Pb substituting for In in CuPt-ordered InGaSb₂ (space group R3m) (on 1 of 7 sublattice sites) was studied in DFT (r2SCAN), where its calculated energy gap between occupied and unoccupied states equals 0.000 eV.
As substituting for Si (next to 4 Si) in SnSi₂ (space group I-4m2) (25% As doping) was studied in DFT-PBE, where its calculated energy gap between occupied and unoccupied states equals 0.000 eV.
Within GFN1-xTB (tight binding), In substituting for Si (site 1 of 5) in Ge₇Si₅ (space group P3m1) (on 1 of 15 sublattice sites) is found to have a calculated energy gap between occupied and unoccupied states of 0.000 eV.
Si substituting for Al (site 3 of 3) in Al₇Te₁₀ (space group R32) (on 1 of 14 sublattice sites) was studied in PBEsol0, where its calculated energy gap between occupied and unoccupied states equals 1.277 eV, its net spin magnetization integrated over the cell equals 1 Bohr magnetons and its largest local spin magnetic moment μ_spin equals 0.147 Bohr magnetons.
Within DFT-PBEsol, Mg₂CoZnO₄ (space group Pmm2) is found to have a calculated energy gap between occupied and unoccupied states of 0.000 eV.
Bi substituting for Sn in Sn₂SeTe (space group R-3m) (on 1 of 14 sublattice sites) was studied in DFT (LDA), where its calculated energy gap between occupied and unoccupied states equals 0.000 eV.
The neutral S vacancy (site 1 of 4) in MoSTe (space group P3m1) (36-atom supercell) was studied in DFT (LDA), where its calculated energy gap between occupied and unoccupied states equals 0.000 eV.
Within mBJ, a neutral Si vacancy in SnSiO4 (space group P-421m) (24-atom cell) is found to have a calculated energy gap between occupied and unoccupied states of 0.949 eV.